Calculated properties

- rhombohedral PbMgSeTe (R3m): LDA electron effective mass 0.30 mₑ
- rhombohedral Bi₂OSeTe (R3m): PBE+D3(BJ) a-axis lattice constant 4.025 Å, c-axis length 26.55 Å, crystal density 8.567 g/cm³, mean distance to the closest neighbouring atom 2.759 Å
- hexagonal MnCo₃ (P6̄m2): MACE-MPA-0 (machine-learned potential) average volume per atom 10.7 Å3/atom
- orthorhombic Tm₃Fe₂Zn₂ (Pnma): PBE heat of formation -0.12 eV atom⁻¹
- monoclinic Ga₇P₄Sb₃ (Cm), ordered, space group Cm, 52% unlike pairs: HSE06 calculated Eg 0.98 eV
- ScInO3 (R3c): PBEsol a-axis lattice constant 5.410 Å, c-axis length 14.43 Å, crystal density 5.657 g/cm³, mean distance to the closest neighbouring atom 2.074 Å
- trigonal Ti₂Nb₃WN₆ (P3m1): LAK electronic DOS in a window of about ±0.4 eV centered on the Fermi energy 0.426 states/eV per atom
- Mg2CdWTe6 (Pmmn): LDA (remark: doubtful: it includes the strain energy of another functional's geometry) heat of formation -0.07 eV atom⁻¹
- CuAl2-type Ta2Ni (I4/mcm): LDA (VWN) electronic DOS in a window of about ±0.2 eV centered on the Fermi energy 1.004 states/eV per atom
- monoclinic In₄PAs₃ (Cm): PBE heat of formation -0.24 eV atom⁻¹
- cubic W₆GaAl (Pm3̄), -2.4% uniaxial strain parallel to [110]: PBEsol electronic DOS in a window of about ±0.2 eV centered on the Fermi energy 0.391 states/eV per atom, strain energy Es 10.03 meV per atom, stress along the uniaxial loading direction (positive for tension) -8.843 GPa
- HfPtSe4 (P2/m), -0.5% biaxial strain in the (100) plane: rVV10 strain energy Es 0.429 meV per atom, average in-plane stress (tensile positive) -0.560 GPa